[GGA-PBEsol] gamma-lithium boron nitride, C_N defect, sublattice concentration 1/8: substitution energy = 4.19 eV
[GGA-PBE] MoSiC2 in R3m, rhombohedral, (11-20) face, 6.2 Å thick film: mean distance to the nearest neighbour = 1.885 Å, distance between the film's outermost nuclei = 4.855 Å, shortest distance between two atoms = 1.816 Å
[GGA-PBE] sodium plumbite in P2_12_12_1, orthorhombic, (010) face, 13.5 Å thick film: calculated band gap = 2.24 eV
[PW91] Cu3BrI2 in Imm2, orthorhombic: calculated band gap = 0.55 eV